{"formula": "francium europium manganese selenide FrEuMnSe₃", "sg": "#63", "xc": "r2SCAN+rVV10", "Bader partial charge averaged over Fr sites [e]": 0.81, "Bader partial charge averaged over Eu sites [e]": 1.62, "Bader partial charge averaged over Mn sites [e]": 1.06, "Bader partial charge averaged over Se sites [e]": -1.17}
{"formula": "strontium yttrium sulfide Sr₂YS₃", "sg": "#164", "xc": "r2SCAN", "Bader partial charge averaged over Sr sites [e]": 1.46, "Bader partial charge averaged over Y sites [e]": 1.84, "Bader partial charge averaged over S sites [e]": -1.59}
{"formula": "hafnium niobium antimonide HfNb₂Sb", "sg": "#63", "xc": "r2SCAN", "Bader partial charge averaged over Hf sites [e]": 1.21, "Bader partial charge averaged over Nb sites [e]": 0.20, "Bader partial charge averaged over Sb sites [e]": -1.61}
{"formula": "GeNi₁₂Sb₃", "sg": "#123", "xc": "r2SCAN", "Bader partial charge averaged over Ni sites [e]": -0.10, "Bader partial charge averaged over Ge sites [e]": 0.18, "Bader partial charge averaged over Sb sites [e]": 0.33}
{"formula": "ClCrTb₈Te₁₃", "sg": "#36", "xc": "r2SCAN+rVV10", "Bader partial charge averaged over Tb sites [e]": 1.75, "Bader partial charge averaged over Cr sites [e]": 1.04, "Bader partial charge averaged over Te sites [e]": -1.10, "Bader partial charge averaged over Cl sites [e]": -0.81}
{"formula": "rubidium sodium manganese iodide RbNaMnI₄", "sg": "#11", "xc": "r2SCAN+U+rVV10", "Bader partial charge averaged over Rb sites [e]": 0.84, "Bader partial charge averaged over Na sites [e]": 0.88, "Bader partial charge averaged over Mn sites [e]": 1.15, "Bader partial charge averaged over I sites [e]": -0.72}
{"formula": "lithium lanthanum tin telluride LiLaSnTe₃", "sg": "#11", "xc": "r2SCAN+rVV10", "Bader partial charge averaged over Li sites [e]": 0.87, "Bader partial charge averaged over La sites [e]": 1.71, "Bader partial charge averaged over Sn sites [e]": 0.75, "Bader partial charge averaged over Te sites [e]": -1.11}
{"formula": "C₈H₁₁Cl₂N₃O₄", "sg": "#2", "xc": "r2SCAN+rVV10", "Bader partial charge averaged over C sites [e]": 0.89, "Bader partial charge averaged over H sites [e]": 0.21, "Bader partial charge averaged over O sites [e]": -1.21, "Bader partial charge averaged over N sites [e]": -1.35, "Bader partial charge averaged over Cl sites [e]": -0.24}
{"formula": "Ag₄AsBa₂Sb₃", "sg": "#115", "xc": "r2SCAN+rVV10", "Bader partial charge averaged over Ba sites [e]": 1.32, "Bader partial charge averaged over Ag sites [e]": -0.20, "Bader partial charge averaged over Sb sites [e]": -0.44, "Bader partial charge averaged over As sites [e]": -0.54}
{"formula": "cesium titanium iodide Cs₂TiI₅", "sg": "#107", "xc": "r2SCAN+U+rVV10", "Bader partial charge averaged over Cs sites [e]": 0.84, "Bader partial charge averaged over Ti sites [e]": 1.61, "Bader partial charge averaged over I sites [e]": -0.66}
{"formula": "intermetallic FeNi₄Ir₂", "sg": "#12", "xc": "r2SCAN", "Bader partial charge averaged over Fe sites [e]": 0.72, "Bader partial charge averaged over Ni sites [e]": 0.11, "Bader partial charge averaged over Ir sites [e]": -0.58}
{"formula": "Sr4Ag2In", "sg": "R-3m", "xc": "r2SCAN", "Bader partial charge averaged over Sr sites [e]": 1.23, "Bader partial charge averaged over Ag sites [e]": -1.68, "Bader partial charge averaged over In sites [e]": -1.57}
{"formula": "potassium lithium thorium selenide KLiThSe₃", "sg": "#63", "xc": "r2SCAN+rVV10", "Bader partial charge averaged over K sites [e]": 0.83, "Bader partial charge averaged over Li sites [e]": 0.87, "Bader partial charge averaged over Th sites [e]": 2.24, "Bader partial charge averaged over Se sites [e]": -1.31}
{"formula": "chromium tin fluoride CrSn₂F₁₁", "sg": "#45", "xc": "r2SCAN+U", "Bader partial charge averaged over Cr sites [e]": 2.13, "Bader partial charge averaged over Sn sites [e]": 2.89, "Bader partial charge averaged over F sites [e]": -0.72}
{"formula": "intermetallic CaAu₃In₂", "sg": "#191", "xc": "r2SCAN", "Bader partial charge averaged over Ca sites [e]": 1.46, "Bader partial charge averaged over Au sites [e]": -0.76, "Bader partial charge averaged over In sites [e]": 0.41}
{"formula": "BF₅Ni", "sg": "#15", "xc": "r2SCAN+U", "Bader partial charge averaged over Ni sites [e]": 1.55, "Bader partial charge averaged over B sites [e]": 2.53, "Bader partial charge averaged over F sites [e]": -0.82}
{"formula": "CuInSSe₂Ti", "sg": "#63", "xc": "r2SCAN", "Bader partial charge averaged over Cu sites [e]": 0.42, "Bader partial charge averaged over In sites [e]": 0.78, "Bader partial charge averaged over Ti sites [e]": 1.72, "Bader partial charge averaged over Se sites [e]": -0.93, "Bader partial charge averaged over S sites [e]": -1.06}
{"formula": "intermetallic Mg₂Ga₁₃", "sg": "#166", "xc": "r2SCAN", "Bader partial charge averaged over Mg sites [e]": 1.57, "Bader partial charge averaged over Ga sites [e]": -0.24}
{"formula": "Cs3ScBi2", "sg": "Ibam", "xc": "r2SCAN+rVV10", "Bader partial charge averaged over Cs sites [e]": 0.68, "Bader partial charge averaged over Sc sites [e]": 1.51, "Bader partial charge averaged over Bi sites [e]": -1.77}
{"formula": "MgMnO₇P₂", "sg": "#2", "xc": "r2SCAN+U", "Bader partial charge averaged over Mg sites [e]": 1.79, "Bader partial charge averaged over Mn sites [e]": 1.61, "Bader partial charge averaged over P sites [e]": 3.90, "Bader partial charge averaged over O sites [e]": -1.60}
{"formula": "cesium actinium thorium selenide Cs₃Ac₃ThSe₈", "sg": "#166", "xc": "r2SCAN+rVV10", "Bader partial charge averaged over Cs sites [e]": 0.80, "Bader partial charge averaged over Ac sites [e]": 2.01, "Bader partial charge averaged over Th sites [e]": 2.25, "Bader partial charge averaged over Se sites [e]": -1.34}
{"formula": "C₆Cl₁₀", "sg": "#14", "xc": "r2SCAN+rVV10", "Bader partial charge averaged over C sites [e]": 0.25, "Bader partial charge averaged over Cl sites [e]": -0.15}
{"formula": "As₂C₄F₁₆N₂S₆", "sg": "#2", "xc": "r2SCAN+rVV10", "Bader partial charge averaged over C sites [e]": 0.99, "Bader partial charge averaged over As sites [e]": 3.26, "Bader partial charge averaged over N sites [e]": -1.35, "Bader partial charge averaged over S sites [e]": 0.54, "Bader partial charge averaged over F sites [e]": -0.69}
{"formula": "barium hafnium tin oxide Ba₂HfSnO₆", "sg": "#225", "xc": "r2SCAN", "Bader partial charge averaged over Ba sites [e]": 1.58, "Bader partial charge averaged over Hf sites [e]": 2.68, "Bader partial charge averaged over Sn sites [e]": 2.57, "Bader partial charge averaged over O sites [e]": -1.40}